Within LDA + Kubo-Greenwood on PBEsol geometries, Ru randomly substituted for Al in Ru2Al3 (space group I4/mmm, no. 139) (5% of Al sites or 3.0 defects per 100 total sites, initial magnetic moments parallel, no phonons, isotropic average) (remark: over 15% unsure, as the sampled cells differ; relaxed without spin) is found to have a single-spin-channel residual resistivity ρ_0 (spin parallel to the initial magnetisation) of 230 μΩ-cm and a ρ_0↓ (↓ = spin antiparallel to the starting moments) of 230 μΩ-cm.
Antisite disorder in VSi2 (space group P6222) (long-range order parameter 0.76, where 1 is ordered and 0 random, begun with parallel moments, atoms at rest, averaged over directions) was studied in PBEsol + Kubo-Greenwood (remark: not checked against measurements; the host has few or slow carriers, so it may be off severalfold), where its single-spin-channel residual resistivity ρ_0 (spin parallel to the initial magnetisation) equals 410 μΩ-cm and its ρ_0↓ (↓ = spin antiparallel to the starting moments) equals 410 μΩ-cm.